DFT results

We ran HSE on MnBr2Cl (Ama2) and found that its density of states within about 0.2 eV of the Fermi level is 0.178 states/eV per atom, its spin polarisation near the Fermi level is 100 % and its largest spin moment on one atom is 4.089 μB.